second transition state in the aqueous cleavage of the Si-C bond of Si(OH)3-C6H5 (a cluster model of a low-k film, as made or after a plasma) by HF, 3 further explicit waters, etchant at 1 mol/L, direct path with no adduct; at this point: Si-F forms and Si-C breaks by B3LYP-D4/C-PCM -> Si-C distance (bond to the leaving group) 2.197 Å, magnitude of the imaginary frequency 172 cm-1, Si-F distance (forming bond) 2.570 Å, angle between the forming bond and the bond to the leaving group 166 degrees
aqueous species SiF$_3$–CF$_3$, initial state, bond at the dash not yet attacked by B3LYP-D4/C-PCM -> Si-C distance (bond to the leaving group) 1.914 Å
the transition state of the gas-phase protolysis SiClI2CH3 + HI → SiClI3 + CH4, singlet path by ωB97X-D3(BJ) -> Si-C distance (breaking bond) 2.11 Å, Si-C Mayer bond order (breaking bond) 0.66, H-I distance (breaking bond) 2.08 Å, H-I Mayer bond order (breaking bond) 0.35, Si-I distance (forming bond) 2.96 Å, Si-I Mayer bond order (forming bond) 0.50
second transition state in the aqueous cleavage of the Si-C bond of Si(OH)3-CH2F (a cluster model of a low-k film, as made or after a plasma) by HF2⁻, 3 further explicit waters, etchant at 1 mol/L, associative path; at this point: Si-C breaks and H transfer by B3LYP-D4/C-PCM -> Si-C distance (bond to the leaving group) 2.344 Å, magnitude of the imaginary frequency 701 cm-1
reactant complex of the gas-phase ligand exchange SiH(CH3)2(N(CH3)2) + AlH3 → SiH2(CH3)(N(CH3)2) + AlH2(CH3), singlet spin state by ωB97X-D3(BJ) -> Si-C distance (bond that the reaction breaks) 1.85 Å, Si-C Mayer bond order (bond that the reaction breaks) 1.17, Al-H distance (bond that the reaction breaks) 1.61 Å, Al-H Mayer bond order (bond that the reaction breaks) 0.94, Si-H distance (bond that the reaction forms) 3.25 Å, Si-H Mayer bond order (bond that the reaction forms) 0.00
the intermediate in the aqueous cleavage of the Si-C bond of Si(OSiH3)(OH)2-CH3 (a cluster model of a low-k organosilicate) by water (helped by NH3), 3 further explicit waters, etchant at 1 mol/L, associative path; at this point: adduct by B3LYP-D4/C-PCM -> Si-C distance (bond to the leaving group) 1.883 Å
first transition state in the aqueous cleavage of the Si-C bond of Si(OH)3-CH2F (a cluster model of a low-k film, as made or after a plasma) by acid hydrolysis with H3O⁺, 3 further explicit waters, etchant at 1 mol/L, associative path; at this point: Si-O forms by B3LYP-D4/C-PCM -> Si-C distance (bond to the leaving group) 1.883 Å, magnitude of the imaginary frequency 97 cm-1, Si-O distance (forming bond) 2.405 Å, angle between the forming bond and the bond to the leaving group 76 degrees
the gas-phase ligand exchange SnH3(CH3) + SiH4 → SnH4 + SiH3CH3 by ωB97X-D3(BJ) -> Si-C distance (new bond in the second product) 1.87 Å, Si-C Mayer bond order (new bond in the second product) 1.10, Hirshfeld charge on the Si in the second product 0.31 e